HfO2(001) (monoclinic, clean surface), C atom (bonded to 2 C and O) of intact adsorbed hexafluoroacetylacetone (enol), coverage 0.95 per nm² by r2SCAN+rVV10 (remark: the surface is metastable, as it has a lower form; at best metastable, as a reacted form is lower; a bond of the surface opens) -> C-C bond length (min) 1.33 Å, longest C–C bond length 1.51 Å, bond length d(C-O) 1.33 Å, height above the topmost non-hydrogen atom of the adsorbate-free surface 1.7 Å